First-principles data

| Compound | Symmetry | Method | Remark | Result |
|---|---|---|---|---|
| wurtzite-stannite MgCu2SiSe4 | - | r2SCAN with spin–orbit coupling | - | undoped Seebeck coefficient with scattering by density of states (900 K) -733 μV/K |
| TeSe3O | P1, #1 | r2SCAN with spin–orbit coupling | The undoped crystal's own electrons and holes change the coefficient by 10 μV/K or more up to 10¹⁸ per cm³ at 900 K, and the second set's often at heavier doping and lower temperature too. Those values hang on the gap, and on giving electrons and holes the same relaxation time. r2SCAN usually makes a gap too narrow. HSE06 gives these bands a gap of 1.97 eV | undoped Seebeck coefficient with scattering by density of states (900 K) -259 μV/K |
| Ag6CaF8 | R-3, #148 | r2SCAN with spin–orbit coupling | The undoped crystal's own electrons and holes change the coefficient by 10 μV/K or more up to 10¹⁸ per cm³ at 600 K and up to 10¹⁹ at 900 K, and the second set's often at heavier doping and lower temperature too. Those values, of which some even have their sign reversed, hang on the gap, and on giving electrons and holes the same relaxation time. r2SCAN usually makes a gap too narrow. HSE06 gives these bands a gap of 2.36 eV; The holes are so heavy that they may hop rather than move in bands, which the calculation assumes | undoped Seebeck coefficient with scattering by density of states (600 K) -825 μV/K; undoped Seebeck coefficient with scattering by density of states (900 K) -536 μV/K |
| CdHg2Te2Se | Cmc21, #36 | HSE06 with spin–orbit coupling | - | undoped Seebeck coefficient with scattering by density of states (300 K) -381 μV/K; undoped Seebeck coefficient with scattering by density of states (600 K) -174 μV/K; undoped Seebeck coefficient with scattering by density of states (900 K) -117 μV/K |
| zinc-blende BP | F-43m | HSE06 with spin–orbit coupling | - | undoped Seebeck coefficient with scattering by density of states (900 K) 72 μV/K |
| Sb2SiTe4 | R-3m, #166 | r2SCAN with spin–orbit coupling | The undoped crystal's own electrons and holes change the coefficient by 10 μV/K or more up to 10¹⁸ per cm³ at 300 K, up to 10¹⁹ at 600 K and up to 10²⁰ at 900 K, and the second set's often at heavier doping and lower temperature too. Those values hang on the gap, and on giving electrons and holes the same relaxation time. r2SCAN usually makes a gap too narrow. HSE06 gives these bands a gap of 0.13 eV | undoped Seebeck coefficient with scattering by density of states (300 K) 41 μV/K; undoped Seebeck coefficient with scattering by density of states (600 K) 21 μV/K; undoped Seebeck coefficient with scattering by density of states (900 K) 11 μV/K |
| Ag5PTe2S4 | Amm2, #38 | r2SCAN with spin–orbit coupling | The undoped crystal's own electrons and holes change the coefficient by 10 μV/K or more up to 10²⁰ per cm³ at 300 K, up to 10²¹ at 600 K and up to 10²¹ at 900 K, and the second set's often at heavier doping and lower temperature too. Those values, of which some even have their sign reversed, hang on the overlap, and on giving electrons and holes the same relaxation time. r2SCAN can close a real gap. HSE06 gives these bands a gap of 0.16 eV | undoped Seebeck coefficient with scattering by density of states (300 K) -95 μV/K; undoped Seebeck coefficient with scattering by density of states (600 K) -115 μV/K; undoped Seebeck coefficient with scattering by density of states (900 K) -114 μV/K |
| Ca2GeSe3 | Immm, #71 | r2SCAN with spin–orbit coupling | - | undoped Seebeck coefficient with scattering by density of states (900 K) -748 μV/K |